{"formula": "oxygen vacancy with incorporated nitrogen near the interface of amorphous SiO2 on amorphous InGaZnO4, model 2", "case": "0.5 Å into the a-InGaZnO4 from interface 1", "xc": "HISS", "remark": "one site in one model; includes a wider rearrangement of the stack; a lower structure may be missing; an unsure charge correction; not checked against measurements", "E_bind of N (isolated-atom reference, positive = stable against loss of the atom), E_F at mid-gap of amorphous InGaZnO4 [eV]": 3.23}
{"formula": "V_O+N near the interface of the La-doped HfO2/SiO2 stack on Si(001)", "case": "interface 2, first SiO2/HfO2 contact, 0.2 Å inside a-HfO2", "xc": "HISS", "remark": "one site in one model; not checked against measurements", "E_bind of N (isolated-atom reference, positive = stable against loss of the atom), same charge +1 with and without the atom [eV]": 2.40, "E_bind of N (isolated-atom reference, positive = stable against loss of the atom), same charge 0 with and without the atom [eV]": 5.17}
{"formula": "(V_O + N) complex near the SiO2/4H-SiC interface, polar faces", "case": "0.9 Å inside the amorphous SiO2 layer from interface 1, which it forms with the Si face ((0001)) of 4H-SiC", "xc": "r2SCAN meta-GGA", "remark": "one site in one model; not checked against measurements", "E_bind of N (isolated-atom reference, positive = stable against loss of the atom), same charge 0 with and without the atom [eV]": 5.20, "binding energy with respect to free atomic nitrogen (positive when bound) for E_F at the valence band edge of 4H-SiC [eV]": 5.20, "E_b vs. free N atom (E_F = E_v + E_g/2 in 4H-SiC, > 0 if bound) [eV]": 5.80, "N binding energy E_b (free-atom reference, positive if bound, E_F at the 4H-SiC CBM) [eV]": 7.10}
{"formula": "an O vacancy with added N near the interface of Al2O3 on In0.5Ga0.5As(110)", "case": "0.3 Å into the amorphous Al2O3 from interface 1, the upper (110) face of In0.5Ga0.5As against Al2O3", "xc": "r2SCAN meta-GGA", "remark": "one site in one model; includes a wider rearrangement of the stack; the carrier is trapped on other atoms nearby; not checked against measurements", "E_bind of N (isolated-atom reference, positive = stable against loss of the atom), same charge +1 with and without the atom [eV]": 5.64}